{"compound": "BaWN3", "space_group": "P1", "system": "S substituting for N (site 5 of 6), 1 in 18", "method": "PBEsol", "substitution energy E_sub [eV]": 0.36}